First-principles data

Task: estimate the r²SCAN + transition-state theory with a kT/h prefactor result for a regular O atom near the interface of amorphous Al2O3 on β-Ga2O3(-201) (2.6 Å into the amorphous Al2O3 from interface 2, total charge +1, reaction: O-H → H on another O, sought towards the channel's middle) (remark: one path at one site in one model; not checked against measurements).
Answer: log10 of the zero-point-corrected forward rate per second (at 125 °C) 10.5 and log10 of the zero-point-corrected forward rate per second (at 400 °C) 11.7